Simulation summary

binary-encounter-Bethe (BEB) theory on G0W0 levels//ωB97X-D3(BJ) gives gaseous SiCl2(SMe2) (name: dichloro(dimethyl sulfide)silicon) (remark: not checked against measurements) a total electron-impact ionization cross section at 10 eV of 0.431 Å², a total electron-impact ionization cross section at 12 eV of 1.39 Å², a total electron-impact ionization cross section at 15 eV of 4.13 Å², a total electron-impact ionization cross section at 20 eV of 9.09 Å², a total electron-impact ionization cross section at 30 eV of 15.7 Å² and a total electron-impact ionization cross section at 50 eV of 20.4 Å².
RPBE on r2SCAN geometries predicts that vacancy-mediated Cd diffusion in titanium carbide in Fm-3m (on the Ti sublattice, in a pair with one Ti vacancy) (remark: not checked against measurements; a lower path may be missing; activation energies built on it missed their lab check) has a migration barrier (in all three dimensions) of 4.55 eV and a top of the highest hop in which the guest moves (above the lowest guest-vacancy pair) of 4.46 eV.
rev-vdW-DF2 predicts that the reaction cyclo[C(CH2)CCCHCH]* → cyclo[C(CH)CCCHCH]* + H* on Al-terminated D023-ZrAl3(110) (remark: not checked against measurements) has a reaction energy (each species adsorbed separately) of 0.18 eV.
r2SCAN+rVV10 predicts that the reaction Ti-O + H2S → Ti-SH + H-O of one molecule with one Ti-O bond in amorphous TiO2 (at one 2.17 Å bond picked as typical, with the attacked Ti bonded to 6 O, and the leaving O to 3 Ti at angles of 102° and 112° to the bond, at the transition state) (remark: a learned potential made the glass; other bonds change too; the attacked bond doesn't fully break) has an imaginary wavenumber with the rest of the glass held still of 564 cm-1, a distance from the attacked Ti to the leaving O of 2.84 Å, a distance from the attacked Ti to the molecule's S of 2.89 Å, a distance from the molecule's S to the transferred H of 1.51 Å and a distance from the leaving O to the transferred H of 1.32 Å.
LC-ωPBE-D3(BJ)/SMD//B3LYP-D4 predicts that the aqueous cleavage of the Si-O bond of Si(OH)3-OB(OH)3⁻ (a cluster model of borosilicate glass) by water (helped by NH3) (3 extra explicit H2O, [etchant] = 1 M, associative pathway) (remark: this method missed its lab check) has a Gibbs energy of the reactant complex relative to the separated reactants (25 °C) of 28.9 kJ/mol, a Gibbs energy of the first transition state relative to the separated reactants (Si-O forms and H transfer, 25 °C) of 64.6 kJ/mol, a Gibbs energy of the first intermediate relative to the separated reactants (adduct, 25 °C) of 61.6 kJ/mol, a Gibbs energy of the second intermediate relative to the separated reactants (adduct, 25 °C) of 47.1 kJ/mol, a Gibbs energy of the third transition state relative to the separated reactants (Si-O breaks, 25 °C) of 55.7 kJ/mol and a Gibbs energy of the product complex relative to the separated reactants (25 °C) of 19.2 kJ/mol.
RPBE//r2SCAN+rVV10 gives a rearranged form of bare C54-TiSi2(001), after adsorbing 15.3 S per nm² (simulation cell with a 1.57 nm² cross-section parallel to the surface) (remark: a rebuilt layer, which a real surface needn't reach) a work function of 4.84 eV and a change in work function from the unmodified surface of 0.54 eV.
LDA on r2SCAN+rVV10 geometries gives the Mo(110)/w-Al0.67Sc0.33N(0001)/Mo(110) capacitor in short circuit (8 cation planes thick, ordered alloy with zigzag chains of the rarer cation, bcc Mo strained to fit the film, abrupt single-domain model, with 1 N removed and 1 O added for each outermost cation at its top interface, polarized toward the top interface) (remark: not checked against measurements) a shift of the top interface's electron barrier from the stoichiometric interface's of -0.50 eV.
r²SCAN gives a nearest-neighbor Vac_Si–C_Si pair in zincblende silicon carbide (3C polytype, charge -1, Cs symmetry, local vibrational mode: the highest of 3, mostly of atoms other than the defect's C, in a phonon gap) (remark: its lab check passed, but had no case like this) an isotope shift of the harmonic wavenumber (¹³C in place of ¹²C at the defect's C) of -1.2 cm-1.